Computed values

| crystal | symmetry | case | functional | theoretical band gap E_g [eV] |
|---|---|---|---|---|
| Nb2Ru6B | Fm-3m, #225 | (111) facet, 13.6 Å thin film | HSE12 | 0.00 |